Computed values

rutile GeO2 (P42/mnm), (001) surface, 4.3 Å film
functional: DFT (LDA)
VBM depth below vacuum: 7.05 eV

ordered Mg<sub>0.5</sub>Zn<sub>0.5</sub>O, (11-20) thin film, ≈8-Å-thick layer, film plane {110} in the underlying cubic frame, outermost Zn exchanged for Hg
functional: PBE+D3(BJ)
VBM depth below vacuum: 4.91 eV

Zn<sub>2</sub>SiO<sub>4</sub> (zinc silicate) (Pbam), (010) surface plane, film thickness 14.0 Å
functional: PBE+D3(BJ)
VBM depth below vacuum: 5.54 eV

metacinnabar (mercuric sulfide), (110) surface plane, film thickness 6.3 Å
functional: WC
VBM depth below vacuum: 5.32 eV
measured: HgS (phase not stated): ionisation energy = 5.9 eV (photoelectric threshold)

MgSiAs2, (11-20) film, about 10 Å thick (on the ordered crystal's own axes)
functional: DFT-PBE
VBM depth below vacuum: 4.66 eV

Cs4RbF5 (C2/m), (010) surface, 8.5 Å film
functional: DFT-PBE
VBM depth below vacuum: 5.15 eV

Cs<sub>3</sub>BrI<sub>2</sub> (100) (Cmmm), film thickness 15.7 Å
functional: PBE+D3(BJ)
VBM depth below vacuum: 4.55 eV

vacancy-ordered double perovskite cesium hexachloroplumbate(IV), (110) surface plane, film thickness 7.7 Å
functional: HSE06@PBE
VBM depth below vacuum: 8.33 eV

BN (boron nitride) (P-6m2), 2D slab, 2-layer-thick film
functional: DFT (LDA)
remark: doubtful
VBM depth below vacuum: 6.14 eV

Ga<sub>2</sub>O<sub>3</sub> (gallium(III) oxide), (0001) thin film, around 9 angstroms thick, outermost gallium swapped out for yttrium
functional: HSE06@PBE
VBM depth below vacuum: 3.91 eV

alpha-lead(II) fluoride (010) (Pnma), film thickness 7.7 Å
functional: LAK
VBM depth below vacuum: 6.86 eV

ZnSn<sub>7</sub>O<sub>8</sub> (Cm), 2D slab, 1-layer
functional: HSE06@PBE
remark: doubtful
VBM depth below vacuum: 5.98 eV

MgLa2TiO6 (P21/c), (010) surface, 5.6 Å film
functional: DFT-PBEsol
VBM depth below vacuum: 5.27 eV

ZrTiO4 (I-4m2), (100) surface, 3.9 Å film
functional: HSEsol
VBM depth below vacuum: 8.32 eV

NaTaO<sub>3</sub> (sodium tantalum oxide) (Cmcm), (100) surface plane, film thickness 7.2 Å
functional: DFT-PBEsol
VBM depth below vacuum: 7.48 eV

BP (boron phosphide) (P-6m2), 2D slab, 4-layer-thick film
functional: rev-vdW-DF2
remark: doubtful
VBM depth below vacuum: 5.34 eV

CdPb<sub>3</sub>S<sub>4</sub> (11-20) (R-3m), film thickness 6.2 Å
functional: DFT-PBE
VBM depth below vacuum: 4.78 eV

GeSb2Te4 (R3m), sheet, 1 layer
functional: rev-vdW-DF2
remark: doubtful
VBM depth below vacuum: 4.76 eV

CdTiCl6 (C2), sheet, 2 layers
functional: LAK
VBM depth below vacuum: 8.27 eV

wurtzite silicon carbide (10-10), 8.0-Å-thick slab passivated with hydrogen
functional: DFT (LDA)
VBM depth below vacuum: 4.94 eV

ordered Sn<sub>0.5</sub>Ge<sub>0.5</sub>Te (11-20) (R3m), film thickness 6.4 Å
functional: DFT-PBE
VBM depth below vacuum: 4.31 eV

BiSbTe<sub>3</sub> (R3m), 2D slab, 2-layer-thick film
functional: PBEsol+D3(BJ)
remark: doubtful
VBM depth below vacuum: 4.92 eV

ordered Ge<sub>0.75</sub>Si<sub>0.25</sub> (11-20) (P3m1), 5.9-Å-thick slab passivated with hydrogen
functional: PW91
VBM depth below vacuum: 5.07 eV

ordered Mg<sub>0.5</sub>Cd<sub>0.5</sub>Se (11-20) (R3m), film thickness 6.4 Å
functional: revPBE+D3(BJ)
VBM depth below vacuum: 5.75 eV